First-principles data

Formula, Space group, Case, Theory, Result
chalcopyrite ZnSiP2, I-42d, -, MACE-MPA-0 (machine-learned potential), mean atomic volume 19.6 Å^3/atom
La2PtNi3As4, "C222, #21", "Co atom occupying a Ni lattice site (CoNi) (5-fold site), 1 in 9", MACE-MPA-0 (machine-learned potential), substitution energy E_sub 0.18 eV
MgBi2O6, "P42/mnm, #136", "Co atom occupying a Bi lattice site (CoBi), 1 in 8", r2SCAN+rVV10, substitution energy E_sub 1.97 eV
Pb3Sn2S4Se (100), "I4mm, #107", 8.3 Å film, DFT-PBEsol, surface energy σ 0.31 J/m^2